Computed values

Within rev-vdW-DF2, an adlayer of ScCp on Sc/Si-terminated ScSi(010) (axes c < a < b) (1.6 nm² cell) is found to have a Δq$_{Bader}$ per adsorbate (mean, negative for electron gain) at 4.4 nm⁻² of 0.09 e.